First-principles data

Ba2PrInSe5 (Cmc21, No. 36)
functional: r2SCAN+rVV10
mh* along the lightest direction: 0.39 m_0
effective hole mass mh* along the direction of largest mass: 2.73 m_0
hole DOS mass: 1.17 m_0
splitting between the top two valence bands at the VBM: 0.14 eV
minimum splitting between the top two valence bands near the VBM: 0.00 eV
depth of the highest opposite-spin valence state below the valence band maximum: 0.00 eV